Simulation summary

AuCrO₄ (gold chromium oxide) (No. 11) | r2SCAN+U shifted to the HSE06 gap | α_dir(589 nm) 19 per μm
Li4InTcO6 (C2) | r2SCAN shifted to the HSE06 gap | α_dir(589 nm) 37 per μm
CoPaI6 (P-31m) | r2SCAN+U+rVV10 shifted to the HSE06 gap | α_dir(589 nm) 11 per μm
K₂TiP₂ (potassium titanium phosphide) (No. 72) | r2SCAN+rVV10 shifted to the HSE06 gap | α_dir(589 nm) 7.5 per μm